Computed values

ferroelectric orthorhombic hafnia, Ta<sub>Hf</sub>-H<sub>i</sub>, charge -1, spin 1/2, about C1 symmetry, nucleus: Hf with 7 O at 2.06 to 2.25 Å, 3.67 Å from the atom with the most spin
functional: HSE
remark: hardly checked against measurements for such a metal; the electron may be partly the host's own; the isotropic part lacks core polarization
¹⁷⁷Hf principal hyperfine coupling constant (smallest in magnitude): 4.93 MHz
¹⁷⁷Hf HFC principal value A<sub>ii</sub> (second largest in magnitude): 5.06 MHz
¹⁷⁷Hf principal hyperfine coupling constant (largest in magnitude): 6.14 MHz